We ran a learned potential, in random cells that it relaxed and DFT didn't on zirconium titanium carbide (Zr2TiC3) (space group P-3m1) (pair: Ti Zr) and found that its ordering energy by a learned potential, in cells that it relaxed and DFT didn't is 13 meV per atom. We ran a learned potential, in random cells that it relaxed and DFT didn't on Nb2VB6 (space group P6/mmm) (pair: Nb V) and found that its ordering energy by a learned potential, in cells that it relaxed and DFT didn't is 12 meV per atom. When Al2SiTe (space group I-42d) (pair: Si Te) is calculated with a learned potential, in random cells that it relaxed and DFT didn't, the ordering energy by a learned potential, in cells that it relaxed and DFT didn't is 79 meV per atom. When Cs3BAsP (space group Cc) (pair: As P) is calculated with a learned potential, in random cells that it relaxed and DFT didn't, the ordering energy by a learned potential, in cells that it relaxed and DFT didn't is 1 meV per atom. We ran a learned potential, in random cells that it relaxed and DFT didn't on Mg2IrCu3 intermetallic (space group R-3m) (pair: Cu Ir) and found that its ordering energy by a learned potential, in cells that it relaxed and DFT didn't is 30 meV per atom.